C18H22N2O4 in P-1 | r2SCAN+rVV10 shifted to the HSE06 gap | 589 nm refractive index along an indicatrix axis inclined at 31° to b 1.51 | refractive index at 589 nm nearly parallel to a* 1.79 | RI at 589 nm (29° from the c axis) 1.82
ScFeAl in Imma | r2SCAN | imaginary dielectric function ε_2 (interband only) at 3 eV 9.7 | imaginary dielectric function ε_2 (interband only) at 5 eV 6.6
aluminum vanadate (AlVO4) in No. 63 | r2SCAN | hole mass along the a-axis 1.4 mₑ | hole effective mass along the b axis 2.5 mₑ | m_h* along c 3.4 mₑ
Mg4Pd2AgAu in No. 166 | r2SCAN | total DOS at the Fermi energy calculated with SOC 0.33 per eV per atom